Simulation summary

w-aluminum nitride(101̄0) slab, d_slab = 16.2 Å by HSE06@PBE -> theoretical E_gap 4.0 eV; vs measured: bulk AlN (hexagonal, P63mc): band gap 6.28 eV (0 K)